Simulation summary

Task: estimate the LDA result for an anatase TiO$_2$ supercell of 16 formula units with 1 Sc substituting for Ti and 1 F for O (lowest-energy configuration found, zero stress, space group Pmm2, ideal anatase axes a ≤ b) (remark: not checked against measurements).
Answer: lattice constant a 3.756 Å, lattice constant b 3.756 Å, lattice constant c 9.520 Å and volume per formula unit 33.58 Å³

Task: estimate the HSE06 ΔSCF on r²SCAN+rVV10 geometries result for a C atom (in C5H7O2; bonded to O and 2 C; one of 2 alike) of reacted acetylacetone (enol) (split into C5H7O2 (on In) and H (on O)) on In$_2$O$_3$(111) (bixbyite, clean surface) (surface concentration Γ = 0.56 nm⁻²) (remark: not checked against measurements; other products may be lower; less sure, as electrons probably drifted into a level that the hole pulls down).
Answer: core-level C 1s binding-energy shift (relative to C bonded to O and 2 C in gaseous Hacac, 1.31, 1.38 and 1.49 Å from its heavy neighbours) -0.53 eV

Q: What does r²SCAN give for an O atom (bonded to 1 In and 3 Zn; 3.26 Å from the defect) at an O vacancy (charge 0; the missing O was bonded to 1 In, 1 Ga and 1 Zn; nearest metals Ga at 1.4 Å, In at 1.8 Å, Zn at 2.5 Å, In at 3.5 Å and In at 3.5 Å) in amorphous In-Ga-Zn-O (In:Ga:Zn = 1:1:4) (remark: not checked against measurements; a learned potential made the glass; with the core hole its sign may differ)?
A: The initial-state O 1s binding-energy shift (relative to its element's mean in the defect-free film) is 0.18 eV and the initial-state O 1s binding-energy shift (relative to the same atom without the defect) is 0.05 eV.

Task: estimate the r²SCAN+rVV10 result for zinc blende AlN co-doped with 4.17% Mg and 2.08% Ta on the cation sites (unstressed, disorder represented by a single Al$_{45}$Mg$_2$TaN$_{48}$ quasirandom cell) (remark: not checked against measurements).
Answer: lattice constant a 4.389 Å

Task: estimate the PBEsol result for W randomly substituted for Hf in hafnium nitride (#225) (defect-to-lattice-site ratio 2.9:100, corresponding to 6% of the hafnium positions).
Answer: typical distance from W to the nearest W 4.82 Å, typical distance from W to the nearest Hf 3.03 Å, typical distance from W to the nearest N 2.21 Å, typical distance from Hf to the nearest Hf 3.13 Å, typical distance from Hf to the nearest N 2.22 Å and typical distance from N to the nearest N 3.13 Å

Q: What does r²SCAN + T-matrix and Boltzmann transport give for interstitial Si in wurtzite AlN (P63mc) (charge +4, no free-carrier scattering, 1e20 defects/cm³, averaged over directions) (remark: this method missed its lab check on dopants that give free carriers; the defect's scattering is probably a little low; rough, as an atom is too loosely held to be harmonic)?
A: The lattice thermal conductivity at 200 K is 147 W/(m K), the lattice thermal conductivity at 400 K is 87.8 W/(m K) and the lattice thermal conductivity at 600 K is 66.3 W/(m K).

Q: What does ωB97X-D3(BJ) give for gaseous SiMe3(nBu) (name: butyltrimethylsilane)?
A: The Hirshfeld charge on the Si atom is 0.38 e, the Hirshfeld charge on each methyl ligand is -0.10 e and the Hirshfeld charge on the butyl ligand is -0.09 e.

Task: estimate the rev-vdW-DF2//r²SCAN+rVV10 result for the reaction O-H* + Hf(MeCp)2Me(OMe) → O-Hf(MeCp)2Me* + MeOH (Hf(MeCp)2Me(OMe) = methoxo(methyl)bis(methylcyclopentadienyl)hafnium) at a full inhibitor layer of butanethiol (bound by BuSH + OH* → C4H9S* + H2O; 3.3 per nm²) on a-HfO$_2$ (6.7 OH/nm²) (1.19 nm² of surface per supercell) (remark: not checked against measurements; a surface atom is drawn up, over an unknown barrier; one patch of a glass that a learned potential made).
Answer: reaction energy (from the separated reactants to the adsorbed products) 0.86 eV

Q: What does PBEsol on r²SCAN+rVV10 geometries give for rutile-structured TiO$_2$ with 1 aluminum substituted for titanium and 1 interstitially incorporated hydrogen per 8 formula units (film orientation: (101), in-plane lattice: clamped to RuO$_2$, space group: P1, configuration: lowest in energy found, axes: ideal rutile cell) (remark: this method missed its lab check; for one orientation of the dopants)?
A: The optical permittivity along a is 6.70, the optical permittivity along b is 6.44 and the optical permittivity along c is 7.54.

Q: What does r²SCAN+rVV10 give for a surface Ga atom (bonded to 3 As, and to O of the adsorbate; 0.5 Å below the adsorbate-free surface's top heavy atom) beside intact adsorbed acetic acid on clean GaAs(110) (surface concentration Γ = 0.74 nm⁻²)?
A: The shortest bond length Ga-As is 2.44 Å, the longest bond length Ga-As is 2.45 Å and the bond length Ga-O (to the adsorbate) is 2.04 Å.

Q: What does DD-PBE0 on HSE06 geometries give for an Al monovacancy neighboring a N dopant on an O site in sapphire (aluminum oxide) (charge -1, spin 1/2, about C1 symmetry, nucleus: Al with 5 O at 1.76 to 2.10 Å and 1 N at 2.01 Å, 2.01 Å from the atom with the most spin)?
A: The quadrupole coupling eQVzz/h of ²⁷Al is 5.88 MHz and the net spin on the atom (in its Voronoi cell) is -0.005 electrons.

Q: What does r²SCAN+rVV10 give for antipolar orthorhombic (Pbca) HfO2 with Al on 6.25% of the cation sites and F on 3.12% of the anion sites (stress-free, one quasi-random Hf30Al2O62F2 cell)?
A: The effective coordination number of F is 1.8 and the mean bond length of F is 2.000 Å.

Task: estimate the B3LYP-D4/C-PCM result for aqueous Si(OH)2-O in the ring Si(OH)2O(Si(OH)2O)3 (before any attack on the bond shown by the dash).
Answer: Si-O distance (bond to the leaving group) 1.638 Å

Task: estimate the rev-vdW-DF2 result for Al(CH3CH(CH2)CH3)F adsorbed on Al-terminated Al3Ti(110) (remark: this method missed its lab check).
Answer: formation energy (against Al(s), CH4(g), HF(g) and H2(g)) -0.16 eV

Q: What does r²SCAN give for an O atom (neighbours Ga at 1.81 Å (which has 4 O), Ga at 1.86 Å (3 O), In at 2.14 Å (6 O); 3.06 Å from the defect) at an O vacancy (charge 0; the missing O was bonded to 1 Ga and 2 Zn; nearest metals Ga at 1.4 Å, Zn at 1.8 Å, Ga at 2.9 Å, Zn at 3.1 Å and Ga at 3.8 Å) in a-InGaZnO$_4$ (low density, 5.53 g/cc) (remark: such values missed their lab check; a learned potential made the glass)?
A: The quadrupole coupling C_Q of ¹⁷O is 5.15 MHz and the field-gradient asymmetry η is 0.55.

Q: What does optB88-vdW//rev-vdW-DF2 give for the NH(a) → H(a) + N(a) dissociation step on the Mo(110) facet (remark: the same calculation in rev-vdW-DF2 missed its lab check)?
A: The activation barrier from the adsorbed reactant is 1.22 eV.

Task: estimate the DD-PBE0 on HSE06 geometries result for a F dopant on an O site in monoclinic zirconium dioxide (#14) (charge 0, spin 1/2, on the O site with 3 Zr at a mean 2.09 Å, about C1 symmetry, nucleus: Zr with 7 O at 2.03 to 2.29 Å, 3.95 Å from the atom with the most spin) (remark: hardly checked against measurements for such a metal; much of the isotropic part may be the PAW potential's error; the isotropic part is numerically unsure by about 3 MHz; the orbital term is left out, and may be large; the isotropic part lacks core polarization).
Answer: isotropic ⁹¹Zr hyperfine coupling a 5.98 MHz

Task: estimate the HSE06 result for polar orthorhombic (Pca21) HfO2 with Yb on 6.25% of the cation sites and compensating vacancies on 1.56% of the O sites (stress-free, one quasi-random Hf30Yb2O63 cell) (remark: not checked against measurements).
Answer: mean optical permittivity 4.36

Task: estimate the r²SCAN+rVV10 result for Sb3 cluster on W(110) (no chemical reaction with the support) (remark: this method missed its lab check).
Answer: energy of the heaped or upright form less the flat-lying form 3.22 eV

Task: estimate the r²SCAN ΔSCF on HSE06 geometries result for an O atom (bonded to 1 H at 0.97 Å, 1 Ga at 1.86 Å and 1 Al at 2.06 Å; bonded to the added H; 0.7 Å into the amorphous InGaZnO4 from the interface) at an O vacancy with added 2 H (charge +4; 1.8 Å into the amorphous InGaZnO4 from the interface) in a stack of a-Al$_2$O$_3$/a-InGaZnO$_4$ stack (remark: atoms' shifts narrowly missed their lab check; one small model of the interface; includes a wider rearrangement of the stack; atoms move off their sites; the passivant doesn't stay bonded at the defect; the defect has rebonded away from its first site).
Answer: core-level O 1s binding-energy shift (relative to the mean line inside the amorphous InGaZnO4 without the defect) 3.04 eV

Q: What does HISS give for H interstitial in amorphous In-Ga-Zn-O (In:Ga:Zn = 5:1:3) (average over sites, Fermi energy at the conduction band bottom, with respect to ½H$_2$) (remark: a learned potential made the glass; not checked against measurements; some of its traps are shallow in r2SCAN, and may ionise in a larger cell)?
A: The formation energy (charge -1) is 0.66 eV.

Q: What does r²SCAN+rVV10 give for Cd-substituted wurtzite ZnO (8.33% cation-site substitution) (zero stress, single Zn$_{44}$Cd$_4$O$_{48}$ SQS, homogeneous polarization switching via the nonpolar h-BN-like phase)?
A: The volume per cation site (at the transition state) is 23.03 Å³, the c/a ratio (at the transition state) is 1.302 and the calculated band gap (at the transition state) is 1.3 eV.

Task: estimate the r²SCAN+rVV10 result for bis(ethylcyclopentadienyl)ruthenium adsorbed on a full inhibitor layer of 1,2-ethanedithiol (bound by ethanedithiol → C2H5S2* + ½ H2; 3.2 per nm²), less one molecule per cell, on clean ruthenium (0001) surface (1.57 nm² of surface per supercell) (remark: not checked against measurements).
Answer: molecular adsorption energy (negative if bound) -1.24 eV

Q: What does ωB97M-V//ωB97X-D3(BJ) give for SnF(NH$_2$)⁺ → NH$_2$⁺ + SnF (gas phase) (remark: not checked against measurements)?
A: The dissociation energy at 0 K is 5.37 eV.